First-principles data

Crystal; Method; Remark; E_form(In_Si) with respect to InH3(g) − 3/2 H2(g) and solid Si [eV]
In in place of one Si atom 4.2 Å below the Si-terminated TaSi2(10-12) surface; r2SCAN+rVV10 on rescaled rev-vdW-DF2 geometries; the same calculation in rev-vdW-DF2 missed its lab check on pure metals; -0.07